## RbAuC2 (P4/mmm)
CAM-B3LYP results
calculated bandgap: 5.8 eV

## RuLa3Mg (Pm-3m)
AM05 results
near-Fermi-level density of states (DOS, window half-width ≈ 0.2 eV): 0.924 states/eV per atom

## Al3Ga5Sb8 (R3m)
DFT-PBEsol results
average volume per atom: 29 Å^3/atom

## KCd2Ge2As3 (R-3m)
MACE-MPA-0 (machine-learned potential) results
ΔE_f: -0.1 eV/atom